Calculated properties

Compound  Symmetry  System  Method  Result
RbTlHg2Sb2  P-3m1  constrained to the CsTlHg2Sb2 lattice  GGA-PBEsol  nearest-neighbor distance averaged over all atoms 3.116 Å; average distance from the Rb site to its 12 nearest neighbors 3.970 Å
Ni5Ag3  Cmmm  constrained to the Ni5Cu3 lattice  r²SCAN  nearest-neighbor distance averaged over all atoms 2.444 Å; average distance from the Ag site to its 12 nearest neighbors 2.490 Å
MnPdNi4  F-43m  spins up-up-down-down  GGA-PBEsol  nearest-neighbor distance averaged over all atoms 2.447 Å
Cd5SnS5Se  Cm  constrained to the Cd5ZnS5Se lattice  r²SCAN  nearest-neighbor distance averaged over all atoms 2.532 Å; average distance from the Sn site to its 4 nearest neighbors 2.731 Å
LuRbO2  R-3m  constrained to the LuAuO2 lattice  HSE  nearest-neighbor distance averaged over all atoms 2.181 Å; average distance from the Rb site to its 2 nearest neighbors 2.215 Å
HfZrPt2AlBi  I-4  ε = +2% along [001], all other strain components zero  r²SCAN  nearest-neighbor distance averaged over all atoms 2.684 Å; distance from bismuth to the closest atom in its first coordination shell 2.833 Å; longest Bi bond length in the first coordination shell 3.300 Å
chalcopyrite CdSnP2  I-42d  +1.8% shear strain between [110] and [001]  HSE  nearest-neighbor distance averaged over all atoms 2.528 Å; distance from phosphorus to the closest atom in its first coordination shell 2.509 Å; longest P bond length in the first coordination shell 2.588 Å
Ti5MoRu4  P4/mmm  +1.5% shear strain between [001] and [110]  r²SCAN  nearest-neighbor distance averaged over all atoms 2.642 Å; distance from ruthenium to the closest atom in its first coordination shell 2.624 Å; longest Ru bond length in the first coordination shell 2.699 Å
RuCoAg2Al6  P3m1  -3.6% (10-10) biaxial strain, out-of-plane dimension fixed  r²SCAN  nearest-neighbor distance averaged over all atoms 2.420 Å; distance from aluminum to the closest atom in its first coordination shell 2.367 Å; longest Al bond length in the first coordination shell 2.794 Å
CoNi2  C2/m  ε = -3% along [010], all other strain components zero  GGA-PBEsol  nearest-neighbor distance averaged over all atoms 2.395 Å; distance from nickel to the closest atom in its first coordination shell 2.392 Å; longest Ni bond length in the first coordination shell 2.474 Å
Al6BAs7  R3m  +2.25% (0001) biaxial strain, out-of-plane dimension fixed  HSE  nearest-neighbor distance averaged over all atoms 2.407 Å; distance from aluminum to the closest atom in its first coordination shell 2.465 Å; longest Al bond length in the first coordination shell 2.481 Å
lithium ozonide  Imm2  sheared by +2.4% between the [010] and [100] axes  r²SCAN  nearest-neighbor distance averaged over all atoms 1.532 Å; distance from lithium to the closest atom in its first coordination shell 2.074 Å; longest Li bond length in the first coordination shell 2.223 Å
FeCoAl  I4mm  constrained to the FeCoGa lattice  GGA-PBEsol  nearest-neighbor distance averaged over all atoms 2.429 Å; average distance from the Al site to its 14 nearest neighbors 2.640 Å
Ta3Re4Si  Pmmm  constrained to the V3Re4Si lattice  r²SCAN  nearest-neighbor distance averaged over all atoms 2.567 Å; average distance from the Ta site to its 8 nearest neighbors 2.616 Å
Ti6C  P-31m  constrained to the Sc6C lattice  r²SCAN  nearest-neighbor distance averaged over all atoms 2.138 Å; average first-shell bond length around the Ti site 2.138 Å
Nb4SiC3  P63/mmc  constrained to the Nb4GaC3 lattice  r²SCAN  nearest-neighbor distance averaged over all atoms 2.284 Å; average distance from the Si site to its 12 nearest neighbors 2.972 Å